First-principles data

Q: What does PBE give for RuNbO$_4$ (Cmmm, #65) (biaxially strained by +1.2% in the (001) plane)?
A: The longest distance from Ru to its first shell of neighbours is 2.065 Å and the strain normal to the (001) plane is -1.046 %.

Q: What does vdW-DF-cx give for ordered SnS$_{0.875}$Se$_{0.125}$ (P2/m, #10) (same cell size and shape as Pb$_8$S$_7$Se)?
A: The theoretical band gap is 0.00 eV.